Computed values

Task: estimate the rev-vdW-DF2 result for atomic O on the Al-terminated NiAl(100) surface (the most weakly bound atom of an adsorbed layer of 4.5 O atoms/nm² (3 per cell), with the others left on the surface, most stable site) (remark: the layer reconstructs the surface, and other reconstructions may be lower).
Answer: smallest of the three oxygen vibration frequencies in the rigid-lattice approximation 372 cm-1, middle of the three vibrational frequencies of O (host atoms fixed) 449 cm-1 and wavenumber ν̃ of the highest of three localised oxygen vibrations in a static lattice 485 cm-1